Computed values

| formula | space group | functional | n(0) | high-frequency dielectric constant ε∞ | index of refraction at 589 nm | Δn(λ → ∞) | optical anisotropy Δn (589 nm) | Abbe number Vd |
|---|---|---|---|---|---|---|---|---|
| Ba3Be2O5 | No. 14 | r2SCAN shifted to the HSE06 gap | 1.81 | 3.29 | 1.84 | 0.018 | 0.018 | 41 |
| Br8MgNa3Rb3 | No. 166 | r2SCAN+rVV10 shifted to the HSE06 gap | 1.65 | 2.72 | 1.67 | 0.013 | 0.014 | 37 |